Calculated properties

With PBE+D3(BJ), we obtain for In2TeSe in Cm (-2.4% biaxial strain in the (001) plane) an average electron effective mass of 0.09 m_e.
With HSE06@PBE, we obtain for Hg₃Mg₃Se₅S in Cm ((001)-plane biaxial strain: +1.5%) a calculated E_gap of 1.06 eV.